Simulation summary

formula; space group; system; theory; remark; result
SnMo2Se8; No. 164; -; r²SCAN+D3(BJ); -; formation energy 0.0 eV/atom
AuIn; No. 62; +3.6% uniaxial strain along [100]; r²SCAN+SOC; doubtful; energy relative to the unstrained cell 3.060 meV/atom
YPt3Ge; No. 99; -; HSE; -; lowest optical phonon at the zone centre (negative if imaginary) 82.66 cm⁻¹
Pd4Ni; R-3m; no spin; r²SCAN; -; "lattice constant a 2.745 Å; density 11.35 g/cm³; mean distance to the nearest neighbour 2.627 Å"
KInBr3; No. 146; -; evGW0@r²SCAN; -; calculated smallest direct gap 4.066 eV
Mg3P2; C2/m; -; SevenNet-l3i5 (machine-learned potential); -; bulk modulus 63 GPa
Zr3SSe3Te2; P3m1; -; SCAN; -; density of states within about 0.2 eV of the Fermi level 0.194 states/eV per atom
orthorhombic In2W3O12; -; -; r²SCAN+D3(BJ)+SOC; -; calculated smallest direct gap 5.064 eV